Simulation summary

When TiIrGa in P-62m is calculated with r²SCAN, the 4p-projected electron count per Ga site in the occupied bands is 2.5 and the occupied Ga 4p band center relative to the Fermi level is -3.67 eV.
We ran r2SCAN+U on Ca2MnIrO6 in C2/m and found that its 3d-projected electron count per Mn site in the occupied bands is 4.9, its occupied Mn 3d band center relative to the Fermi level is -4.83 eV, its 5d-projected electron count per Ir site in the occupied bands is 6.5, its occupied Ir 5d band center relative to the Fermi level is -4.35 eV, its 2p-projected electron count per O site in the occupied bands is 5.1 and its occupied O 2p band center relative to the Fermi level is -4.10 eV.
We ran r²SCAN on Sr3Pd4Sn7 in C2/m and found that its 4d-projected electron count per Pd site in the occupied bands is 9.4, its occupied Pd 4d band center relative to the Fermi level is -3.23 eV, its 5s-projected electron count per Sn site in the occupied bands is 1.5, its occupied Sn 5s band center relative to the Fermi level is -7.27 eV, its 5p-projected electron count per Sn site in the occupied bands is 2.9 and its occupied Sn 5p band center relative to the Fermi level is -2.80 eV.
When BaAg2SiO4 in I-42m is calculated with r²SCAN, the 4d-projected electron count per Ag site in the occupied bands is 9.9, the centre of gravity of the occupied Ag 4d states with respect to the top of the valence band is -2.82 eV, the 5p-projected electron count per Ba site in the occupied bands is 5.9, the centre of gravity of the occupied Ba 5p states with respect to the top of the valence band is -12.27 eV, the 3p-projected electron count per Si site in the occupied bands is 0.9 and the centre of gravity of the occupied Si 3p states with respect to the top of the valence band is -5.17 eV.
We ran r²SCAN on Ra2SrReO6 in R-3 and found that its 5d-projected electron count per Re site in the occupied bands is 4.0, its centre of gravity of the occupied Re 5d states with respect to the top of the valence band is -6.27 eV, its 2p-projected electron count per O site in the occupied bands is 5.1 and its centre of gravity of the occupied O 2p states with respect to the top of the valence band is -4.32 eV.
We ran r²SCAN on Hf4Ru3Cu in Pmmm and found that its 5d-projected electron count per Hf site in the occupied bands is 2.9, its occupied Hf 5d band center relative to the Fermi level is -2.76 eV, its 4d-projected electron count per Ru site in the occupied bands is 7.4, its occupied Ru 4d band center relative to the Fermi level is -2.75 eV, its 3d-projected electron count per Cu site in the occupied bands is 9.6 and its occupied Cu 3d band center relative to the Fermi level is -3.41 eV.
We ran r²SCAN on Li2ScSbO in P4/mmm and found that its 3d-projected electron count per Sc site in the occupied bands is 1.7, its occupied Sc 3d band center relative to the Fermi level is -3.17 eV, its 5s-projected electron count per Sb site in the occupied bands is 1.6, its occupied Sb 5s band center relative to the Fermi level is -9.41 eV, its 5p-projected electron count per Sb site in the occupied bands is 4.3 and its occupied Sb 5p band center relative to the Fermi level is -2.34 eV.
When Ca3Ta3MoN8 in R-3m is calculated with r²SCAN, the 5d-projected electron count per Ta site in the occupied bands is 2.7, the occupied Ta 5d band center relative to the Fermi level is -5.05 eV, the 4d-projected electron count per Mo site in the occupied bands is 4.2, the occupied Mo 4d band center relative to the Fermi level is -3.75 eV, the 2p-projected electron count per N site in the occupied bands is 4.3 and the occupied N 2p band center relative to the Fermi level is -4.25 eV.
When BiSb in Imm2 is calculated with r2SCAN+rVV10, the 6s-projected electron count per Bi site in the occupied bands is 1.9, the occupied Bi 6s band center relative to the Fermi level is -11.08 eV, the 6p-projected electron count per Bi site in the occupied bands is 2.9, the occupied Bi 6p band center relative to the Fermi level is -3.22 eV, the 5s-projected electron count per Sb site in the occupied bands is 1.8 and the occupied Sb 5s band center relative to the Fermi level is -9.12 eV.
We ran r2SCAN+rVV10 on KAuGeS3 in P21/c and found that its 3p-projected electron count per K site in the occupied bands is 6.0, its centre of gravity of the occupied K 3p states with respect to the top of the valence band is -12.88 eV, its 5d-projected electron count per Au site in the occupied bands is 9.6, its centre of gravity of the occupied Au 5d states with respect to the top of the valence band is -2.77 eV, its 4s-projected electron count per Ge site in the occupied bands is 1.2 and its centre of gravity of the occupied Ge 4s states with respect to the top of the valence band is -9.71 eV.
We ran r2SCAN+U on Sr6MgW4O18 in P1 and found that its 5d-projected electron count per W site in the occupied bands is 3.1, its centre of gravity of the occupied W 5d states with respect to the top of the valence band is -5.89 eV, its 2p-projected electron count per O site in the occupied bands is 5.1 and its centre of gravity of the occupied O 2p states with respect to the top of the valence band is -4.31 eV.
We ran r²SCAN on BaRhSbO6 in P312 and found that its 5p-projected electron count per Ba site in the occupied bands is 5.9, its centre of gravity of the occupied Ba 5p states with respect to the top of the valence band is -10.88 eV, its 4d-projected electron count per Rh site in the occupied bands is 6.7, its centre of gravity of the occupied Rh 4d states with respect to the top of the valence band is -4.11 eV, its 5s-projected electron count per Sb site in the occupied bands is 0.7 and its centre of gravity of the occupied Sb 5s states with respect to the top of the valence band is -8.02 eV.